unmodified HfO2(-111) in the monoclinic phase, ordered monolayer of the carboxylic acid C13H10O2 (R-COOH → RCOO* + H*, R = biphenyl-4-yl, H* on a surface anion), 2.29 × 10¹⁴ molecules/cm², 1 per cell by r2SCAN+rVV10 on rev-vdW-DF2 geometries (remark: not checked against measurements) => grafting energy per molecule from the vapour onto the ungrafted surface (favourable when negative) -3.38 eV
Si, zinc–copper defect pair (Zn_Si–Cu_i), charge 0, spin 1/2, about Cs symmetry, nucleus: Zn with 4 Si at 2.27 to 2.55 Å and 1 Cu at 2.32 Å, part of the defect, 2.55 Å from the atom with the most spin by HSE06 (remark: the isotropic part lacks core polarization) => ⁶⁷Zn Fermi contact parameter a -6.76 MHz, ⁶⁷Zn anisotropic hyperfine constant b (A∥ = a + 2b) 7.35 MHz
gas-phase reaction HfCp(NEt2)3 → HfCp(NEt2)2 + NEt2 by a collision-limit estimate on r2SCAN-D4//PBE0-D3(BJ) (remark: not checked against measurements) => log10 of an upper bound on the high-pressure rate constant in s⁻¹ at 200 °C -16.3, log10 of an upper bound on the high-pressure rate constant in s⁻¹ at 300 °C -9.8, log10 of an upper bound on the high-pressure rate constant in s⁻¹ at 400 °C -5.3
intermediate in the aqueous cleavage of the Si-O bond of Si(CH(CH3)2)(OH)2-OSiH3 (a cluster model of a low-k film or a silane's monolayer) by F⁻, 3 further explicit waters, etchant at 1 mol/L, associative path; at this point: adduct by B3LYP-D4/C-PCM => interatomic distance r(Si-O) for the bond to the departing group 1.754 Å, Si–F bond distance (new bond) 1.820 Å, entering group–reaction centre–leaving group bond angle 172 deg
ZnInGaO4 (space group R3m), Fe on Zn's site, ordered model, charge +1, 5 unpaired electrons, no free-carrier scattering, 1e20 defects/cm³ by PBEsol (partly with r2SCAN force constants) + T-matrix and Boltzmann transport (remark: the same calculation in r2SCAN missed its lab check on dopants that give free carriers; leaves out scattering by the defect's spin or reorientation; the real, disordered material conducts heat much less well) => mode-averaged phonon scattering rate at 0.5 THz due solely to defect-induced mass disorder 0.00012 ns⁻¹, mode-averaged phonon scattering rate at 1 THz due solely to defect-induced mass disorder 0.0020 ns⁻¹, mode-averaged phonon scattering rate at 1.5 THz due solely to defect-induced mass disorder 0.011 ns⁻¹, mode-averaged phonon scattering rate at 2 THz due solely to defect-induced mass disorder 0.051 ns⁻¹, mode-averaged phonon scattering rate at 3 THz due solely to defect-induced mass disorder 0.88 ns⁻¹, mode-averaged phonon scattering rate at 4 THz due solely to defect-induced mass disorder 2.8 ns⁻¹
amorphous In-Ga-Zn oxide (In:Ga:Zn = 4:2:3), H atom (of a hydroxyl; nearest O at 1.026 and 1.51 Å; its O has Zn at 2.00 Å (which has 4 O), In at 2.13 Å (6 O), In at 2.22 Å (6 O)) at interstitial H (charge +1; as a hydroxyl; nearest metals Zn at 2.2 Å, Zn at 2.6 Å, In at 2.6 Å, In at 2.7 Å and In at 2.8 Å) by LAK on r2SCAN geometries (remark: such values missed their lab check, which had only other elements; a learned potential made the glass) => ²H quadrupolar coupling constant (C_Q) 0.130 MHz, EFG asymmetry parameter η 0.11
B-doped wurtzite GaN with B on 12.5% of cation sites, stress-free, Ga42B6N48 SQS supercell, one configuration by r²SCAN (remark: not checked against measurements) => longitudinal acoustic velocity along c (open circuit) 8.14 km s⁻¹
SiH4 adsorbed on a freestanding graphene sheet, non-dissociative adsorption, θ = 0.77 nm⁻² by RPA@PBEsol//r2SCAN+rVV10 (remark: not checked against measurements) => binding energy to the surface (negative if bound) -0.19 eV
adsorbed TiBr4 on Si–Ti-terminated C54-TiSi2(131) (lattice constants ordered a < b < c) by r2SCAN+rVV10//rev-vdW-DF2 (remark: the same calculation in rev-vdW-DF2 missed its lab check on binding energies; some starts fell apart, so it may be short-lived) => G_ads (harmonic), 10 Pa, 200 °C -2.40 eV, G_ads (harmonic), 10 Pa, 300 °C -2.13 eV, G_ads (harmonic), 10 Pa, 400 °C -1.86 eV
free pair of neutral nitrogen and krypton atoms, most stable electronic state found by scalar-relativistic r2SCAN => highest occupied molecular orbital energy at a separation of 0.9 Å -3.87 eV, highest occupied molecular orbital energy at a separation of 1 Å -3.98 eV, highest occupied molecular orbital energy at a separation of 1.1 Å -4.13 eV, highest occupied molecular orbital energy at a separation of 1.2 Å -4.25 eV, highest occupied molecular orbital energy at a separation of 1.3 Å -4.35 eV, highest occupied molecular orbital energy at a separation of 1.4 Å -4.42 eV
4-layer WS2 with AbA BcB CaC AcA stacking, stacking sequence read from the bottom up, capital letters denote anions by rev-vdW-DF2 (remark: not checked against measurements) => separation of the closest atomic planes of layers 1 and 2 (numbered bottom to top) 3.051 Å, separation of the closest atomic planes of layers 2 and 3 (numbered bottom to top) 3.050 Å, separation of the closest atomic planes of layers 3 and 4 (numbered bottom to top) 3.056 Å
bare W(110), (cyclopentadienyl)trimethoxohafnium adsorbed on a full inhibitor layer of aniline (bound by aniline → C6H6N* + ½ H2; 2.0 per nm²), less one molecule per cell,, 1.48 nm² cell, gas at 10 Pa by transition-state theory on rev-vdW-DF2//r2SCAN+rVV10 (remark: not checked against measurements; with estimated vibrations) => log10(θ) at adsorption-desorption equilibrium for the intact molecule, 250 °C, reactions ignored 0.0
gas-phase dissociative electron attachment e⁻ + SiHEt2 → SiHEt + C2H5⁻ by CCSD(T)//ωB97X-D3(BJ) (remark: not checked against measurements) => minimum energy thermochemically required for the reaction at 0 K 2.80 eV
amorphous Si3N4 substrate covered with NH2 at 4.3 per nm² and NH at 4.3 per nm², etch step (*N)3Si(NH2) + HF(g) + H2O(g) → (*N)3SiF + H2O(g) + NH3(g) (HF replacing NH2, with H2O as the proton's relay), scission of the 1.72 Å bond at the Si with starting Si-N bonds of 1.72, 1.75, 1.77 and 1.77 Å, in-plane cell area 1.16 nm² by HSE06-D3(BJ)//r2SCAN+rVV10 (remark: r2SCAN+rVV10 missed its lab check on barriers; a barrierless path may exist; a higher saddle may lie on the way; its edge-sharing tetrahedra may be unusually reactive; one patch of a glass that a learned potential made; one site of one small amorphous model; the saddle covers only a later part of the step; the saddle covers only part of the step; the surface is metastable, as it has a lower form) => Ea,rev (from adsorbed products) 1.37 eV
a free-standing (111) film of 5 cation layers cut from cubic P-43m ZrO2, with 1 HF taken up on each face per 45 Å² cell by r2SCAN+rVV10 (remark: not checked against measurements; the film left that phase as it relaxed, and what it became depends on the search) => average bond length d_avg between surface OH and its 2 coordinating cations 2.25 Å, average q_Bader of surface OH bound to 2 cations -0.70 e
CuAu-ordered GaAlAs2 (space group #115), nitrogen-for-arsenic substitution (N_As), atomically ordered alloy by r²SCAN => dNN(N–Al) at q = 0 1.97 Å, displacement of N from the lattice site in charge state 0 0.06 Å
a-SiO2 (4.1 OH/nm²), reaction Ru(acac)2(CO)2 → Ru(acac)2(CO)* + CO (Ru(acac)2(CO)2 = bis(acetylacetonato)dicarbonylruthenium) at a full inhibitor layer of (dimethylamino)trimethylsilane (bound by SiMe3(NMe2) + H* → SiC3H9* + C2H7N; 2.8 per nm²), less one molecule per cell,, supercell area 1.45 nm², p_gas = 10 Pa by transition-state theory on rev-vdW-DF2//r2SCAN+rVV10 (remark: not checked against measurements; an unconfirmed saddle; crowded by its periodic images; one patch of a glass that a learned potential made; the slab has a lower form; with estimated vibrations) => log10 of the rate constant from the adsorbed state in s⁻¹ at 250 °C -9.2
amorphous Ga-Zn oxide (Ga:Zn = 1:5), Zn atom (bonded to 4 O; 3.78 Å from the defect) at interstitial H (charge -1; as a hydroxyl; nearest metals Zn at 2.5 Å, Zn at 2.6 Å, Zn at 2.7 Å, Zn at 3.0 Å and Zn at 3.0 Å) by r²SCAN (remark: not checked against measurements; a learned potential made the glass; it may ionize in a larger cell; metals trap two of the electrons, and in HSE06 such forms are almost never as stable as charge +1; without the cell's charged background, about 0.2 eV higher per unit of positive charge; with the core hole its sign may differ) => initial-state Zn 1s core-level binding energy shift relative to the Zn average in the defect-free film -0.24 eV, Zn 1s BE shift (initial state only, same atom, defective minus pristine) 0.19 eV
WSi2(112) (tetragonal, Si termination) with Ag on one top-plane Si site by rev-vdW-DF2 (remark: this method missed its lab check on pure metals) => E_f(Ag_Si) with respect to solid Ag and Si 0.56 eV, segregation energy ΔE_seg referenced to a like site 4.4 Å beneath the surface (negative values favour this site) -2.30 eV
gas-phase reaction YCl2(NH2) → YCl2 + NH2 by a collision-limit estimate on r2SCAN-D4//PBE0-D3(BJ) (remark: not checked against measurements) => log10 of an upper bound on the high-pressure rate constant in s⁻¹ at 200 °C -27.1, log10 of an upper bound on the high-pressure rate constant in s⁻¹ at 300 °C -19.2, log10 of an upper bound on the high-pressure rate constant in s⁻¹ at 400 °C -13.8
β-Ga2O3 (space group C2/m), interstitial H next to interstitial O, charge -1, atom: O with 1 H at 0.99 Å, 3 Ga at 1.90 to 2.14 Å and 4 O at 2.29 to 2.39 Å, part of the defect by HSE06 ΔSCF on r2SCAN geometries (remark: such values missed their lab check) => ΔEB(O 1s) relative to the perfect-crystal O site average -0.87 eV
hexagonal HfMoP (space group #189), cell and coordinates from the r²SCAN meta-GGA by r2SCAN + Boltzmann transport with a constant relaxation time (remark: this method missed its lab check on Hall coefficients for a constant mean free path; the mean Hall coefficient's sign depends on the scattering that is assumed; so anisotropic that a polycrystal's value can lie far from the mean) => ordinary low-field Hall coefficient RH for B ∥ a at 295 K (negative for electrons) 1.57 ×10⁻¹⁰ m³/C, initial slope dρ_H/dB of the ordinary Hall resistivity at 295 K for B ∥ c (negative if electron-like) -9.79 ×10⁻¹⁰ m³/C, ordinary ⟨RH⟩ (295 K, B → 0, orientation average) -2.22 ×10⁻¹⁰ m³/C
gaseous GeCl3(OiPr)⁻, doublet, anion of: trichloro(isopropoxy)germane by ωB97X-D3(BJ) => highest Hirshfeld spin population among the chlorine atoms 0.23, integrated Hirshfeld spin density on the isopropoxy group 0.04
tetragonal (P42/nmc) Hf0.5Zr0.5O2 co-doped with Gd on 6.25% and Ga on 6.25% of the cation sites, with compensating vacancies on 3.12% of the O sites, stress-free, Hf14Zr14Gd2Ga2O62 SQS supercell, one configuration by PBEsol (remark: the same calculation in r2SCAN+rVV10 missed its lab check) => mean static k value at fixed strain 32.9, lowest principal static κ at fixed strain 29.3, second-largest principal static permittivity at constant strain 30.8, highest principal static relative permittivity at constant strain 38.6